Within vdW-DF2, the hafnium tantalum platinum sulfide Hf2TaPtS8 in No. 156 is found to have a DOS near EF (about ±0.4 eV) of 0.251 states/eV per atom.
Within optB88-vdW, C4H9Sb7 in No. 11 (remark: doubtful: the cells may differ in a second way, such as a distortion that only some of them made, so their differences needn't come from the stated change) is found to have a DOS near EF (about ±0.4 eV) of 0.147 states/eV per atom.